DFT results

| Formula | Symmetry | System | Functional | Remark | Result | observed |
|---|---|---|---|---|---|---|
| KF | Fm-3m | (001) surface, 5.3 Å film | SCAN | - | calculated band gap 5.93 eV | bulk KF (rock-salt, Fm-3m): band gap 11.0 eV (approximate) |
| zinc blende AlSb | - | neutral antisite Sb on the Al sublattice, 32-atom cell, Al-rich | PBE+D4 | doubtful: it includes the strain energy of another functional's geometry | formation energy 2.01 eV | - |
| antimonselite (Sb2Se3) | - | - | r2SCAN+D3(BJ) | - | calculated band gap 1.02 eV | band gap 1.2 eV (orthorhombic) |
| B2AlN3(100) slab | I-4m2 | 8.2 Å film | PBE+D3(BJ) | - | calculated smallest direct gap 1.577 eV | - |
| GeTe | - | sheet | PBEsol | - | calculated widest gap near the Fermi level 0.590 eV; calculated gap between filled and empty levels 0.590 eV | - |
| YInSSe2 | R3m | sheet, 1 layer | PBE+D3(BJ) | doubtful | ionization energy 6.88 eV | - |
| In3GaN3As(11-20) slab | P3m1 | 8.9 Å film | PET-OMat-S (machine-learned potential) | - | surface energy 0.45 J/m² | - |
| ordered Ge0.75Si0.25 | P-4m2 | - | PBEsol | - | calculated widest gap near the Fermi level 0.213 eV; calculated gap between filled and empty levels 0.213 eV | - |
| Sn2SbCl | R-3m | Br-for-Cl substitution, 1 in 7 | PBE | - | calculated gap between filled and empty levels 0.000 eV | - |
| scheelite-type AgO4I(001) slab | - | 8.8 Å film | PBEsol | doubtful | density of states within about 0.2 eV of the Fermi level 0.095 states/eV per atom | - |
| Sr2HfZrO6 | I4/m | (100) surface, 11.5 Å film | LDA | doubtful: it includes the strain energy of another functional's geometry | surface energy 1.52 J/m² | - |
| TiGaSb | Fdd2 | - | LDA | - | formation energy -0.39 eV per atom | - |
| MnCoF4 | - | (100) film, about 10 Å thick ({110} on the underlying tetragonal axes) | HSE03 | not the ground state | calculated band gap 2.19 eV | - |
| B20 RhGe | P2_13 | Sn-for-Ge substitution, 1 in 16 | rev-vdW-DF2 | doubtful: it includes the strain energy of another functional's geometry | substitution energy 0.21 eV | - |
| InSc2GaO6 | R3 | - | PBEsol | doubtful | hole mass (harmonic mean over directions) 1.767 m_e | - |
| anti-NiAs-type NbN | - | - | rVV10 | - | density of states within about 0.2 eV of the Fermi level 0.203 states/eV per atom; mean Fermi velocity 4.374 10⁵ m/s | - |